Computed values

We ran r2SCAN meta-GGA on SrAl2TiO6 (space group C2/c) and found that its mean electron mass is 21.00 electron masses.
When K2CdZnCl6 (space group R-3) is calculated with r2SCAN+rVV10, the mean electron mass is 0.39 electron masses.
When C11H15N5O2 (space group P-1) is calculated with r2SCAN+rVV10, the mean electron mass is 21.00 electron masses.
We ran r2SCAN+rVV10 on GeVTe6 (space group C2/m) and found that its mean electron mass is 0.48 electron masses.
We ran r2SCAN meta-GGA on CaNb2S4 (space group Pbcm) and found that its mean electron mass is 0.75 electron masses.
We ran r2SCAN meta-GGA on NaLi3SiO4 (space group I41/a) and found that its mean electron mass is 0.57 electron masses.
We ran r2SCAN meta-GGA on RbNTeO3F4 (space group P-1) and found that its mean electron mass is 7.90 electron masses.
We ran r2SCAN meta-GGA on NaLiLa2S4 (space group Imma) and found that its mean electron mass is 0.64 electron masses.
When MgCdSe2 (space group Pc) is calculated with r2SCAN+rVV10, the mean electron mass is 0.17 electron masses.
When Ag2CoPdF6 (space group P-1) is calculated with r2SCAN+U, the mean electron mass is 5.90 electron masses.
We ran r2SCAN+U on Mg4CoO5 (space group P-1) and found that its mean electron mass is 26.00 electron masses.
We ran r2SCAN+rVV10 on Cs2KYBr6 (space group P21/c) and found that its mean electron mass is 3.00 electron masses.
When NaTcBr5 (space group C2/c) is calculated with r2SCAN+rVV10, the mean electron mass is 1.50 electron masses.
We ran r2SCAN+rVV10 on ZrBr4 (space group C2/c) and found that its mean electron mass is 2.40 electron masses.
We ran r2SCAN+rVV10 on C10H10F3NO7 (space group P-1) and found that its mean electron mass is 18.00 electron masses.
We ran r2SCAN meta-GGA on SnP4O11 (space group Cmce) and found that its mean electron mass is 0.83 electron masses.
We ran r2SCAN meta-GGA on Ca5NbN5 (space group Cm) and found that its mean electron mass is 0.73 electron masses.
When NaInSn2F8 (space group P2/m) is calculated with r2SCAN+rVV10, the mean electron mass is 0.64 electron masses.
We ran r2SCAN+rVV10 on C10H17NO3S (space group P-1) and found that its mean electron mass is 3.70 electron masses.
We ran r2SCAN+U on Mn2O3 (space group R-3) and found that its mean electron mass is 4.10 electron masses.
When C10H6Cl2N2S2 (space group P-1) is calculated with r2SCAN+rVV10, the mean electron mass is 1.10 electron masses.
When NiInCr4Se8 (space group F-43m) is calculated with r2SCAN meta-GGA, the mean electron mass is 0.76 electron masses.
When C13H19N3O5 (space group P21) is calculated with r2SCAN+rVV10, the mean electron mass is 11.00 electron masses.
When CsHgNpTe3 (space group Cmcm) is calculated with r2SCAN+rVV10, the mean electron mass is 0.36 electron masses.